r2SCAN+rVV10//rev-vdW-DF2 gives the reaction Ru(dmbd)(CO)3* + O* → Ru(CH3C(CH2)C(CH2)CH2)(CO)3* + OH* on Ru(10-15) (dmbd: 2,3-dimethylbutadiene) (remark: the same calculation in rev-vdW-DF2 missed its lab check; the barrier may be too low, as DFT didn't follow the whole path; a much lower path may exist) an ETS − EIS, with the reactants adsorbed separately as the initial state of 2.31 eV. RPBE//rev-vdW-DF2 gives the H2O + Cl → HCl + OH reaction with all species adsorbed on Mo(321) (remark: the top lies below the separated reactants or products) an ETS − EIS, with the reactants adsorbed separately as the initial state of 1.09 eV. rev-vdW-DF2 gives the CH3CH2C(O)CHCCHC + O → CH3CH2C(O)CHCCC + OH reaction with all species adsorbed on Ir(211) (remark: this method missed its lab check) an ETS − EIS, with the reactants adsorbed separately as the initial state of 2.16 eV. optB88-vdW//rev-vdW-DF2 gives the surface reaction Si3H8_ads + Br_ads → SiH3SiH2SiH2_ads + HBr_ads on Si-terminated tetragonal WSi2(112) (remark: the same calculation in rev-vdW-DF2 missed its lab check) an ETS − EIS, with the reactants adsorbed separately as the initial state of 1.39 eV. RPBE//rev-vdW-DF2 predicts that the RhCl(CO)2 + Si → Rh(CO)2 + SiCl reaction with all species adsorbed on Rh(211) (remark: the barrier may be too low, as DFT didn't follow the whole path; a much lower path may exist) has an ETS − EIS, with the reactants adsorbed separately as the initial state of 1.43 eV. rev-vdW-DF2 gives the reaction MoOCl4* + Si* → MoOCl3* + SiCl* on Mo/Si-terminated tetragonal MoSi2(110) (remark: this method missed its lab check; the barrier may be too low, as DFT didn't follow the whole path) an ETS − EIS, with the reactants adsorbed separately as the initial state of 0.86 eV. optB88-vdW//rev-vdW-DF2 predicts that the CH3N(CH2)CH3 + O → CH3N(CH)CH3 + OH reaction with all species adsorbed on W(110) (remark: the same calculation in rev-vdW-DF2 missed its lab check) has an ETS − EIS, with the reactants adsorbed separately as the initial state of 1.44 eV. rev-vdW-DF2 predicts that the surface reaction MoO2(NH)Cl2(ads) + H(ads) → MoO2(NH)Cl(ads) + HCl(ads) on Mo/N-terminated β-Mo2N(001) (remark: this method missed its lab check; only an estimate, as no saddle converged) has an ETS − EIS, with the reactants adsorbed separately as the initial state of 2.06 eV.